Calculated properties

K4 Nb4 O24 Sr4 Tc3 Ti1 in #215 by r2SCAN → density 5.31 g/cm³, cohesive energy 5.93 eV/atom
ordered Cs1.5Li0.5AgBi in #12 by r2SCAN → density 5.43 g/cm³, energy above competing phases 11 meV/atom, cohesive energy 2.17 eV/atom